Computed values

monoclinic Na2CePmS4 (P2/m, monoclinic) was studied in DFT-r2SCAN, where its net moment without the 4f moments of Pm equals 1 μB per formula unit and its magnetisation without the 4f moments of Pm equals 0.060 T. Within DFT-r2SCAN, rhombohedral Na4Ce3PmS8 (R-3m, rhombohedral) is found to have a net moment without the 4f moments of Pm of 3 μB per formula unit and a magnetisation without the 4f moments of Pm of 0.088 T.